Relaxed structures from a DFT study of interstitial Cl near the interface of amorphous HfO2 on amorphous In3GaZn2O8

They can include metastable forms and reference structures, such as a clean host or a free molecule. Learned potentials proposed many of the starting structures, and made any amorphous part.

A periodic cell (ClGa10Hf40In30O160Zn20, net moment 1 μB), relaxed in r2SCAN:
261
Lattice="11 0 0 0 11 0 0 0 26.6804" pbc="T T T"
O 7.934 0.98 0.019
In 1.787 9.204 0.121
O 4.228 5.746 0.329
Cl 6.67 7.17 0.587
O 4.745 0.242 0.662
Ga 0.795 4.061 0.727
O 10.43 5.435 0.881
O 3.55 8.284 0.851
In 9.659 1.801 0.97
O 0.42 7.742 1.045
Zn 4.988 2.065 1.067
O 7.108 4.917 1.4
O 6.986 9.705 1.387
In 9.919 9.37 1.789
In 1.964 0.964 1.936
O 0.572 2.574 1.887
O 0.889 10.152 1.86
O 1.907 5.038 1.953
In 4.765 9.666 2.021
Zn 7.199 0.493 2.141
In 3.711 6.562 2.153
O 9.208 0.266 2.448
In 8.887 5.281 2.389
Ga 0.745 6.45 2.389
O 8.946 7.554 2.412
O 3.546 2.283 2.461
O 6.357 2.273 2.593
Zn 5.905 4.119 2.615
Zn 7.116 8.188 2.68
O 9.144 3.166 2.789
O 5.168 7.818 3.127
O 3.145 10.556 3.115
Zn 2.95 3.887 3.322
O 2.101 7.323 3.306
O 4.581 5.079 3.52
O 5.842 10.797 3.596
O 10.603 5.758 3.675
Zn 4.356 1.048 3.84
In 1.683 9.257 3.821
Zn 7.759 2.413 3.995
In 10.977 3.448 4.003
O 10.519 9.18 4.001
O 0.676 1.367 4.278
O 7.875 5.646 4.26
In 9.996 0.158 4.533
In 9.365 7.408 4.583
O 7.331 8.204 4.711
In 5.683 6.607 4.804
O 1.858 3.901 4.888
O 8.075 0.722 4.988
In 6.648 10.012 5.372
O 3.555 1.426 5.508
O 7.037 3.106 5.693
O 9.774 3.689 5.679
Ga 8.08 4.668 5.86
O 3.823 6.875 5.862
O 1.92 9.182 5.898
In 1.571 1.364 6.212
In 2.593 5.226 6.313
O 6.316 5.51 6.398
O 4.776 9.706 6.415
O 10.742 0.103 6.544
O 9.878 7.968 6.511
Ga 3.415 8.447 6.701
Ga 4.257 0.433 6.9
Zn 5.486 3.556 6.893
In 7.659 1.455 6.991
Zn 0.301 9.214 6.958
O 7.516 10.367 7.226
O 5.595 1.549 7.436
O 8.772 5.356 7.473
O 0.975 5.592 7.496
O 3.819 4.176 7.557
In 10.537 4.029 7.699
O 2.712 0.384 7.864
O 0.871 2.364 7.935
Ga 9.124 7.112 7.914
O 9.098 2.339 8.122
Zn 6.491 6.007 8.216
O 3.007 8.1 8.504
In 10.364 0.599 8.576
O 7.534 7.613 8.733
O 6.363 4.028 8.807
O 0.533 9.746 8.873
Zn 1.385 6.715 9.031
In 7.042 9.715 9.12
O 10.366 7.051 9.272
Zn 5.435 1.324 9.449
Zn 2.112 2.073 9.39
In 2.635 9.967 9.483
In 4.364 4.444 9.603
O 4.933 10.404 9.599
O 7.301 1.159 9.725
O 9.089 10.046 9.74
In 8.036 3.343 9.791
O 10.039 4.27 9.819
O 5.358 6.378 9.79
O 4.001 2.442 9.911
O 2.686 5.66 10.195
Ga 10.514 8.8 10.275
O 10.462 1.248 10.521
O 2.29 0.544 10.748
In 3.768 7.381 10.653
Ga 9.783 5.937 10.788
O 1.263 7.905 10.752
In 6.995 7.082 11.084
O 6.582 9.098 11.144
O 1.656 3.037 11.181
O 7.99 5.275 11.172
In 8.586 0.572 11.269
O 9.147 7.684 11.341
In 10.621 3.075 11.642
O 3.472 9.175 11.571
Ga 5.102 10.147 11.577
O 8.504 2.699 11.792
Zn 0.766 0.396 11.876
In 3.554 1.964 11.958
O 4.053 4.103 12.073
In 2.044 4.872 12.078
O 10.819 9.703 12.073
O 5.418 0.914 12.222
O 10.867 5.277 12.174
O 5.231 6.833 12.463
In 1.358 8.349 12.794
Zn 8.084 4.249 12.914
O 8.046 10.673 13.021
In 9.128 8.802 13.123
O 10.791 1.509 13.157
Ga 4.981 5.166 13.214
O 2.257 6.493 13.431
O 2.588 0.996 13.558
O 5.179 9.869 13.64
O 6.4 4.162 13.749
O 1.209 3.903 13.926
O 7.662 7.625 13.949
O 10.678 7.574 13.932
Zn 5.812 8.046 13.935
Hf 6.35 0.432 14.19
Zn 3.37 10.379 14.342
O 9.26 4.638 14.387
Hf 0.071 5.654 14.38
Zn 9.776 0.718 14.697
Hf 1.173 2.045 14.686
O 2.249 8.782 14.69
O 5.198 1.953 15.049
O 4.32 5.314 14.964
O 8.063 0.436 15.371
Hf 3.112 6.966 15.364
O 0.473 10.938 15.354
Zn 8.297 6.705 15.485
O 4.877 7.987 15.634
O 10.423 2.414 15.673
Hf 5.82 3.912 15.721
O 1.52 5.838 15.935
O 5.83 10.778 16.137
O 2.466 2.402 16.212
O 10.022 5.985 16.245
O 7.493 2.818 16.325
O 6.96 5.46 16.334
O 3.099 10.758 16.283
Hf 9.267 3.895 16.385
Hf 1.356 9.746 16.639
Hf 4.337 1.239 16.818
O 7.645 7.961 16.965
Hf 5.808 8.941 17.147
Hf 7.782 0.939 17.292
O 4.683 3.42 17.314
O 2.515 7.837 17.288
O 10.809 8.31 17.344
O 0.121 4.103 17.588
O 9.479 10.7 17.606
Hf 0.634 6.44 17.682
Hf 2.001 3.329 17.897
O 9.216 2.072 18.247
O 8.617 4.645 18.172
O 5.93 1.279 18.292
Hf 7.074 6.018 18.3
Hf 9.028 8.821 18.263
O 5.306 7.369 18.36
O 1.271 10.678 18.444
O 4.495 9.883 18.477
O 7.224 10.036 18.473
O 3.367 1.906 18.669
O 2.192 5.171 18.733
O 0.889 2.133 19.11
Hf 10.469 0.56 19.2
O 5.98 4.826 19.331
Hf 3.592 8.113 19.281
Hf 5.233 3.014 19.424
Hf 10.034 3.663 19.407
O 8.348 7.196 19.424
O 10.663 5.845 19.488
O 1.45 7.679 19.674
O 9.974 9.497 19.945
Hf 5.9 10.696 19.992
Hf 2.493 0.673 20.058
O 6.816 2.414 20.472
Hf 1.512 5.761 20.63
O 2.705 9.679 20.625
O 4.497 0.975 20.746
O 9.814 1.931 20.689
O 8.68 4.498 20.671
O 3.613 6.598 20.659
O 5.093 9.005 20.824
O 0.633 0.171 20.971
O 0.474 3.976 21.024
O 4.284 3.661 21.138
Hf 9.282 6.334 21.084
Hf 0.678 9.066 21.107
O 7.306 10.635 21.371
O 2.306 1.878 21.729
O 0.08 6.971 21.845
Hf 7.499 3.455 21.956
O 7.979 7.578 22.033
Hf 0.309 2.127 22.066
Hf 4.385 5.446 22.2
O 6.404 5.179 22.374
Hf 3.881 9.085 22.436
O 2.255 5.608 22.516
Hf 8.204 9.476 22.615
Hf 4.157 2.06 22.693
O 1.913 8.57 22.703
O 10.19 9.428 22.724
O 8.885 5.332 23.007
O 6.209 2.346 23.211
O 8.929 2.591 23.228
O 4.293 10.843 23.186
O 4.685 7.422 23.286
O 4.014 4.001 23.614
O 0.563 0.628 23.709
O 0.461 3.209 23.797
Hf 7.31 6.525 23.773
Hf 1.396 6.903 23.762
O 7.472 8.543 24.301
O 8.558 10.871 24.28
O 3.219 1.693 24.528
Hf 9.747 4.183 24.497
Hf 7.531 1.729 24.665
Hf 10.468 10.235 24.656
O 0.021 5.854 24.829
O 5.745 5.847 24.95
O 6.108 0.389 25.045
O 2.8 6.293 25.026
O 3.117 9.109 25.039
O 0.428 8.425 25.141
Hf 1.2 1.827 25.259
O 8.044 3.513 25.427
O 8.535 6.123 25.395
Hf 4.12 10.902 25.352
Hf 3.788 4.348 25.574
Hf 4.424 7.42 25.626
O 5.449 9.151 25.794
Hf 7.274 9.916 25.984
O 10.782 0.526 26.173
O 10.59 3.118 26.186
Zn 6.706 4.635 26.217
Hf 10.115 7.059 26.196
O 5.265 3.228 26.299
O 2.148 3.475 26.265
O 9.258 9.063 26.382
O 2.297 0.351 26.484

A periodic cell (ClGa10Hf40In30O160Zn20, charge +1), relaxed in r2SCAN:
261
Lattice="11 0 0 0 11 0 0 0 26.6804" pbc="T T T"
Cl 6.4 7.791 0.225
In 1.761 9.265 0.249
O 4.321 5.544 0.257
O 5.173 10.893 0.536
Ga 0.818 4.119 0.734
O 3.519 8.203 0.666
O 10.473 5.469 0.86
In 9.642 1.872 1.002
Zn 5.18 1.807 1.092
O 0.361 7.813 1.114
O 7.021 5.078 1.49
O 7.581 9.771 1.546
In 9.795 9.425 1.819
O 0.574 2.675 1.931
O 0.819 10.207 1.903
O 1.95 5.067 1.956
In 3.729 6.434 2.041
In 4.666 9.534 2.046
In 1.86 1.01 2.107
In 8.858 5.289 2.335
O 8.909 7.474 2.324
O 3.602 2.19 2.372
Ga 0.763 6.48 2.395
O 9.354 0.433 2.526
Zn 7.32 0.379 2.571
Zn 5.957 4.024 2.593
Zn 7.105 8.085 2.567
O 6.331 2.139 2.71
O 9.131 3.207 2.775
O 5.205 7.686 2.973
O 3.122 10.506 3.075
O 2.179 7.375 3.198
Zn 3.013 3.799 3.298
O 4.596 5.003 3.491
O 5.789 10.6 3.605
O 10.626 5.765 3.661
Zn 4.414 1 3.813
In 1.622 9.236 3.828
Zn 7.832 2.479 4.039
In 10.994 3.495 3.991
O 10.444 9.162 3.982
O 0.755 1.336 4.242
O 7.923 5.609 4.287
In 10.023 0.175 4.567
In 9.328 7.368 4.562
In 5.688 6.521 4.748
O 7.284 8.128 4.653
O 8.031 0.66 4.933
O 1.902 3.854 4.859
In 6.644 9.9 5.413
O 3.593 1.373 5.469
O 7.064 3.079 5.721
O 9.788 3.629 5.667
O 3.831 6.848 5.811
Ga 8.091 4.651 5.886
O 1.897 9.125 5.884
In 1.613 1.379 6.202
In 2.612 5.195 6.296
O 6.314 5.482 6.396
O 4.77 9.659 6.428
O 10.773 0.107 6.534
O 9.848 7.962 6.491
Ga 3.405 8.401 6.684
Ga 4.271 0.398 6.891
Zn 5.499 3.532 6.914
In 7.658 1.409 6.986
Zn 0.286 9.19 6.959
O 7.537 10.326 7.224
O 5.601 1.518 7.434
O 8.799 5.332 7.473
O 0.985 5.572 7.465
O 3.819 4.147 7.556
In 10.552 4.008 7.699
O 2.719 0.363 7.839
O 0.889 2.352 7.928
Ga 9.122 7.098 7.907
O 9.102 2.311 8.106
Zn 6.46 6.01 8.207
O 2.992 8.075 8.486
In 10.38 0.59 8.576
O 7.529 7.594 8.724
O 6.361 4.021 8.806
O 0.534 9.735 8.859
Zn 1.386 6.696 9.012
In 7.05 9.7 9.133
O 10.372 7.039 9.259
Zn 2.114 2.065 9.399
Zn 5.433 1.303 9.454
In 2.641 9.951 9.47
In 4.36 4.43 9.609
O 4.936 10.381 9.594
O 7.303 1.136 9.711
O 9.096 10.035 9.737
In 8.038 3.33 9.777
O 10.043 4.254 9.812
O 5.344 6.371 9.79
O 4.003 2.426 9.912
O 2.674 5.642 10.188
Ga 10.518 8.788 10.272
O 10.465 1.239 10.519
O 2.289 0.527 10.738
In 3.749 7.363 10.664
O 1.266 7.897 10.748
Ga 9.781 5.927 10.779
In 6.988 7.068 11.082
O 1.656 3.022 11.187
O 7.99 5.265 11.161
O 6.59 9.088 11.154
In 8.586 0.563 11.266
O 9.146 7.673 11.331
In 10.618 3.066 11.638
O 3.47 9.165 11.569
Ga 5.1 10.131 11.579
O 8.499 2.69 11.78
Zn 0.768 0.388 11.875
In 3.553 1.95 11.962
O 4.049 4.095 12.069
In 2.039 4.863 12.079
O 10.818 9.695 12.07
O 5.417 0.899 12.219
O 10.862 5.268 12.169
O 5.229 6.831 12.463
In 1.353 8.342 12.794
Zn 8.081 4.24 12.903
O 8.048 10.675 13.025
In 9.12 8.795 13.112
O 10.784 1.503 13.156
Ga 4.972 5.164 13.209
O 2.27 6.496 13.424
O 2.578 0.988 13.562
O 6.397 4.165 13.742
O 5.168 9.862 13.65
O 1.2 3.903 13.926
O 10.669 7.564 13.924
Zn 5.8 8.038 13.947
O 7.654 7.634 13.96
Hf 6.345 0.421 14.191
O 9.246 4.631 14.388
Hf 0.05 5.645 14.371
Zn 3.36 10.372 14.354
Zn 9.759 0.722 14.692
Hf 1.16 2.044 14.684
O 2.231 8.779 14.705
O 5.194 1.95 15.041
O 4.315 5.314 14.962
O 8.054 0.425 15.381
Hf 3.103 6.959 15.365
O 0.461 10.95 15.37
Zn 8.278 6.718 15.495
O 10.41 2.423 15.678
Hf 5.821 3.914 15.708
O 4.864 7.986 15.652
O 1.499 5.846 15.929
O 2.455 2.41 16.209
O 9.997 5.987 16.248
O 5.818 10.777 16.151
O 7.485 2.814 16.33
O 6.954 5.459 16.342
O 3.091 10.754 16.302
Hf 9.247 3.899 16.391
Hf 1.34 9.749 16.642
Hf 4.33 1.246 16.808
O 7.626 7.962 16.992
Hf 5.793 8.945 17.168
Hf 7.772 0.935 17.298
O 4.692 3.42 17.306
O 2.502 7.839 17.311
O 10.787 8.312 17.35
O 0.084 4.106 17.602
O 9.47 10.697 17.629
Hf 0.592 6.434 17.666
Hf 1.966 3.322 17.894
O 8.586 4.646 18.195
O 5.925 1.279 18.291
O 9.195 2.068 18.274
Hf 7.049 6.031 18.31
Hf 9.015 8.826 18.289
O 5.281 7.385 18.383
O 4.486 9.885 18.534
O 7.213 10.038 18.5
O 1.272 10.662 18.469
O 3.35 1.913 18.658
O 2.151 5.172 18.713
O 0.868 2.122 19.108
Hf 10.453 0.562 19.222
Hf 3.535 8.132 19.262
Hf 5.235 3.016 19.386
Hf 9.999 3.671 19.421
O 5.955 4.848 19.351
O 10.631 5.869 19.495
O 8.304 7.21 19.463
O 1.416 7.712 19.698
Hf 2.486 0.665 20.041
O 9.973 9.496 19.969
Hf 5.908 10.701 20.026
O 6.81 2.448 20.475
Hf 1.485 5.769 20.597
O 3.579 6.591 20.586
O 4.498 1.005 20.724
O 9.804 1.936 20.717
O 8.689 4.524 20.721
O 2.716 9.684 20.68
O 0.631 0.179 20.992
O 0.459 3.98 21.019
O 5.125 9.057 20.959
O 4.258 3.659 21.076
Hf 9.255 6.377 21.107
Hf 0.667 9.08 21.138
O 7.325 10.695 21.405
O 2.286 1.917 21.69
O 0.066 6.979 21.866
Hf 7.456 3.502 21.959
Hf 0.313 2.147 22.061
Hf 4.39 5.48 22.101
O 8.015 7.649 22.117
O 6.405 5.254 22.346
O 2.244 5.588 22.471
Hf 3.875 9.141 22.514
Hf 4.133 2.144 22.593
O 1.91 8.564 22.737
Hf 8.161 9.563 22.709
O 10.177 9.436 22.795
O 8.859 5.387 23.063
O 4.091 0.031 23.169
O 6.165 2.388 23.218
O 8.863 2.646 23.275
O 4.516 7.285 23.257
O 4.028 4.057 23.539
O 0.633 0.657 23.738
Hf 1.381 6.851 23.711
O 0.417 3.226 23.817
Hf 7.314 6.591 23.811
O 7.249 8.67 24.328
O 8.6 10.939 24.334
Hf 9.713 4.22 24.52
O 3.269 1.939 24.599
Hf 7.489 1.821 24.684
Hf 10.515 10.255 24.679
O 10.964 5.918 24.805
O 5.773 5.758 24.931
O 3.246 9.155 24.851
O 4.746 9.177 24.919
O 6.15 0.317 24.964
O 2.715 6.161 25.054
O 0.602 8.494 25.21
Hf 4.145 0.18 25.278
Hf 1.149 1.893 25.29
O 8.019 3.603 25.477
Hf 3.863 4.071 25.517
O 8.495 6.282 25.47
Hf 4.353 7.157 25.497
Hf 7.368 10.078 26.132
O 10.863 0.56 26.221
O 5.368 2.961 26.249
O 10.579 3.143 26.204
Hf 10.151 7.12 26.217
O 2.14 3.473 26.303
O 9.319 9.131 26.263
Zn 6.697 4.722 26.361
O 2.451 0.339 26.537
O 7.979 1.024 26.648

A periodic cell (ClGa10Hf40In30O160Zn20, charge +1), relaxed in r2SCAN:
261
Lattice="11 0 0 0 11 0 0 0 26.6804" pbc="T T T"
In 1.612 9.336 0.183
O 4.471 5.887 0.342
O 4.971 0.273 0.588
Ga 0.872 4.091 0.718
O 3.274 8.261 0.69
O 10.572 5.428 0.907
In 9.608 1.9 0.978
Zn 4.924 2.107 1.087
Cl 7.072 6.954 1.124
O 0.173 7.893 1.171
O 7.405 4.196 1.343
O 7.612 9.679 1.429
O 8.723 7.101 1.482
In 9.746 9.526 1.69
In 4.543 9.626 1.774
O 0.562 2.676 1.922
O 1.976 5.114 1.933
O 0.757 10.268 1.921
Zn 7.157 0.533 2.055
In 1.864 1.036 2.086
In 3.63 6.574 2.09
Ga 0.693 6.481 2.348
O 3.497 2.292 2.427
In 8.923 5.057 2.404
O 9.217 0.448 2.478
Zn 5.992 4.08 2.536
O 6.144 2.109 2.835
Zn 6.824 8.662 2.828
O 9.204 3.051 2.996
O 5.019 7.862 3.035
O 3.122 10.552 3.023
O 2.034 7.383 3.246
Zn 3.018 3.92 3.301
O 4.665 5.07 3.408
O 5.896 10.512 3.424
O 10.494 5.916 3.623
In 1.557 9.293 3.723
Zn 4.477 1.003 3.756
O 10.222 9.087 3.831
Zn 7.691 2.368 4.052
In 0.028 3.342 4.083
O 7.884 5.643 4.232
O 0.707 1.242 4.251
In 9.911 0.124 4.506
O 7.305 8.179 4.635
In 5.632 6.571 4.709
In 9.295 7.339 4.673
O 1.879 3.971 4.811
O 7.984 0.67 5.032
O 3.561 1.287 5.422
In 6.619 9.989 5.398
O 9.824 3.755 5.702
O 3.747 6.885 5.711
O 7.068 3.117 5.767
O 1.825 9.311 5.778
Ga 8.087 4.68 5.882
In 1.583 1.104 6.209
In 2.574 5.237 6.308
O 6.326 5.593 6.37
O 4.749 9.665 6.353
O 10.654 0.046 6.499
Ga 3.32 8.463 6.549
O 9.838 7.95 6.554
Ga 4.266 0.395 6.88
Zn 5.504 3.571 6.92
Zn 0.279 9.175 6.984
In 7.633 1.416 7.064
O 7.465 10.319 7.251
O 5.564 1.545 7.424
O 3.841 4.23 7.539
O 8.777 5.322 7.503
O 0.978 5.559 7.518
In 10.575 3.986 7.711
O 2.741 0.28 7.87
O 0.884 2.257 7.884
Ga 9.123 7.058 7.97
O 9.112 2.335 8.113
Zn 6.356 6.06 8.212
O 2.838 8.094 8.286
In 10.356 0.594 8.564
O 6.33 4.082 8.809
O 7.519 7.565 8.772
O 0.492 9.764 8.85
Zn 1.457 6.747 9.013
In 7.015 9.661 9.142
Zn 2.131 1.957 9.348
O 10.4 7.043 9.295
Zn 5.406 1.295 9.445
In 2.636 9.8 9.527
In 4.315 4.463 9.608
O 4.963 10.369 9.611
O 7.288 1.21 9.674
O 9.052 10.038 9.74
In 8.02 3.381 9.766
O 10.053 4.255 9.818
O 3.984 2.439 9.884
O 5.272 6.426 9.854
O 2.643 5.661 10.246
Ga 10.501 8.813 10.267
O 10.444 1.214 10.518
O 2.304 0.466 10.718
O 1.323 8.034 10.709
Ga 9.8 5.923 10.796
In 7.007 7.063 11.041
In 3.756 7.205 11.125
In 8.538 0.575 11.242
O 1.657 2.973 11.185
O 8.005 5.259 11.171
O 6.633 9.09 11.2
O 9.158 7.669 11.347
In 10.608 3.041 11.603
O 3.525 9.165 11.615
Ga 5.137 10.129 11.588
O 8.491 2.692 11.765
Zn 0.772 0.392 11.853
In 3.554 1.924 11.929
O 4.064 4.087 12.07
In 2.029 4.798 12.116
O 10.803 9.706 12.081
O 5.431 0.902 12.22
O 10.87 5.252 12.186
O 5.387 6.773 12.556
In 1.342 8.361 12.791
Zn 8.05 4.209 12.906
O 8.067 10.713 13.035
O 10.811 1.515 13.149
In 9.13 8.813 13.114
O 2.585 6.603 13.188
Ga 4.984 5.106 13.26
O 2.595 0.987 13.552
O 5.206 9.867 13.676
O 6.394 4.096 13.793
O 10.711 7.518 13.881
O 1.226 3.933 13.957
Zn 5.874 8.06 13.993
O 7.721 7.691 14.055
Hf 6.359 0.439 14.211
Zn 3.377 10.371 14.332
O 9.198 4.599 14.407
Hf 10.974 5.602 14.38
Zn 9.774 0.721 14.671
Hf 1.178 2.034 14.684
O 2.237 8.775 14.681
O 4.305 5.295 14.992
O 5.186 1.939 15.084
Hf 3.14 6.994 15.343
O 8.073 0.451 15.388
O 0.478 10.945 15.367
Zn 8.28 6.709 15.559
O 10.431 2.425 15.658
O 4.893 7.985 15.67
Hf 5.806 3.905 15.766
O 1.489 5.919 15.832
O 2.465 2.381 16.214
O 5.856 10.775 16.173
O 9.996 5.963 16.253
O 3.112 10.725 16.284
O 7.472 2.815 16.366
Hf 9.251 3.864 16.416
O 6.926 5.466 16.377
Hf 1.359 9.742 16.653
Hf 4.333 1.212 16.837
O 7.636 7.956 17.028
Hf 5.812 8.948 17.193
Hf 7.778 0.929 17.309
O 4.647 3.425 17.347
O 2.512 7.832 17.287
O 10.804 8.3 17.357
O 0.14 4.119 17.577
Hf 0.648 6.432 17.647
O 9.473 10.695 17.635
Hf 2.022 3.326 17.895
O 9.241 2.092 18.218
O 8.62 4.658 18.195
O 5.931 1.285 18.305
Hf 7.066 6.023 18.343
Hf 9.036 8.818 18.305
O 5.305 7.393 18.419
O 4.491 9.91 18.518
O 7.223 10.04 18.518
O 1.282 10.678 18.461
O 3.355 1.891 18.666
O 2.189 5.187 18.714
O 0.892 2.147 19.112
Hf 10.477 0.572 19.202
Hf 3.597 8.15 19.337
Hf 5.226 3.003 19.43
Hf 10.05 3.682 19.406
O 5.977 4.823 19.366
O 10.681 5.873 19.489
O 8.344 7.2 19.471
O 1.477 7.716 19.718
O 10 9.493 19.968
Hf 5.897 10.715 20.027
Hf 2.488 0.687 20.074
O 6.824 2.42 20.479
Hf 1.528 5.773 20.624
O 3.619 6.587 20.645
O 4.506 1.05 20.716
O 9.808 1.95 20.671
O 8.698 4.511 20.691
O 2.708 9.715 20.706
O 5.085 9.052 20.902
O 0.619 0.19 20.991
O 0.472 3.995 21.036
O 4.272 3.689 21.14
Hf 9.306 6.346 21.101
Hf 0.687 9.076 21.144
O 7.332 10.661 21.388
O 2.287 1.917 21.718
O 0.107 6.975 21.867
Hf 7.516 3.453 21.953
Hf 0.288 2.135 22.065
O 8.018 7.592 22.08
Hf 4.407 5.485 22.183
O 6.421 5.175 22.399
O 2.28 5.617 22.527
Hf 4.139 2.138 22.648
Hf 3.87 9.166 22.55
Hf 8.161 9.499 22.657
O 1.918 8.583 22.778
O 10.172 9.395 22.761
O 8.906 5.343 23.028
O 4.263 0.034 23.102
O 6.204 2.34 23.216
O 8.956 2.554 23.202
O 4.723 7.393 23.269
O 4.06 4.069 23.65
O 0.58 0.653 23.721
O 0.465 3.219 23.808
Hf 7.309 6.53 23.772
Hf 1.391 6.875 23.775
O 7.241 8.59 24.297
O 8.58 10.88 24.264
O 3.183 1.775 24.523
Hf 9.755 4.176 24.477
Hf 7.526 1.704 24.627
Hf 10.485 10.227 24.64
O -0.001 5.869 24.848
O 3.565 9.24 24.796
O 6.131 0.22 24.95
O 5.81 5.895 25.022
O 2.817 6.352 25.086
O 0.563 8.462 25.203
Hf 4.125 0.109 25.269
Hf 1.181 1.857 25.27
O 8.017 3.527 25.313
O 8.491 6.203 25.43
Hf 4.495 7.494 25.528
Hf 3.84 4.445 25.588
Hf 7.294 9.887 26.016
O 10.812 0.509 26.203
O 10.588 3.122 26.196
O 2.184 3.528 26.237
Hf 10.088 7.064 26.241
O 9.288 9.075 26.167
O 5.24 3.233 26.302
Zn 6.758 4.645 26.285
O 2.36 0.337 26.51
O 5.65 8.849 26.507
O 7.905 1.002 26.675
